Computed values

Within r²SCAN, D022 VPt3 (I4/mmm) is found to have a reflectance (λ = 450 nm) of 64 %, a reflectance (λ = 550 nm) of 65 %, a reflectance (λ = 633 nm) of 61 % and a reflectance (λ = 650 nm) of 62 %.